Computed values

Calculations on AgSi2BO6 (C2/c, No. 15) (T/K = 600) with r²SCAN yield a phononic part of the thermal conductivity of 2.7 W/mK, a κL (isotopically pure) of 2.7 W/mK, a phonon thermal conductivity κph in grains of size 100 nm of 2.6 W/mK, a lattice thermal diffusivity (D_lat) of 0.90 mm²/s, a constant-volume volumetric heat capacity ρc_v of 2.97 MJ/(m³ K) and a heat-capacity-weighted anharmonic phonon linewidth as a percentage of frequency of 6.6. With r2SCAN and HSE06, we obtain for BaLa2MnS5 (I4/mcm, No. 140) a static dielectric constant of 21.5. With r2SCAN+rVV10, we obtain for SiAs4Se8 (F-43m) a vibrational free energy at 50 K of 26 meV atom⁻¹, a vibrational free energy at 100 K of 21 meV atom⁻¹, a vibrational free energy at 200 K of -3 meV atom⁻¹, a vibrational free energy at 298 K of -38 meV atom⁻¹, a vibrational free energy at 600 K of -189 meV atom⁻¹ and a vibrational free energy at 1000 K of -449 meV atom⁻¹. With HSE06+SOC, we obtain for electrons in K2Pb(OH)6 (R-3, No. 148) a Seebeck coefficient (1e+18 cm⁻³ doping, 300 K) of -402 μV K⁻¹, a Seebeck coefficient (1e+19 cm⁻³ doping, 300 K) of -212 μV K⁻¹ and a Seebeck coefficient (1e+20 cm⁻³ doping, 300 K) of -68 μV K⁻¹. Calculations on La4Ge3 (I-43d, No. 220) with r²SCAN yield an average phonon frequency of 106 1/cm, an equivalent Debye temperature for the first phonon frequency moment of 204 K, a largest phonon DOS gap of 8 1/cm, a vibrational energy at 0 K of 19.8 meV atom⁻¹ and a cV(298 K) of 0.220 kJ/(kg K). With r²SCAN, we obtain for LaCuIn (P-62m, No. 189) an electrical resistivity at 300 K of 75.0 micro-ohm cm. With r2SCAN+SOC, we obtain for holes in Sb2TeS2 (R-3m, No. 166) (remark: The undoped crystal's own electrons and holes change the coefficient by 10 μV/K or more up to 10¹⁸ per cm³ at 600 K and up to 10¹⁹ at 900 K, and the second set's often at heavier doping and lower temperature too. Those values, of which some even have their sign reversed, hang on the gap, and on giving electrons and holes the same relaxation time. r2SCAN usually makes a gap too narrow. HSE06 gives these bands a gap of 1.08 eV) a Seebeck coefficient (1e+18 cm⁻³ doping, 900 K) of -1 μV K⁻¹, a Seebeck coefficient (1e+19 cm⁻³ doping, 900 K) of 498 μV K⁻¹, a Seebeck coefficient (1e+20 cm⁻³ doping, 900 K) of 377 μV K⁻¹ and a Seebeck coefficient (1e+21 cm⁻³ doping, 900 K) of 192 μV K⁻¹. Calculations on Ag2BiAlS4 (Pmn21, No. 31) with r²SCAN (remark: signs depend on the cell's orientation) yield an e15 of 0.19 C/m2, an e24 of -0.17 C/m2, an e31 of -0.01 C/m2, an e32 of -0.16 C/m2 and an e33 of 0.51 C/m2.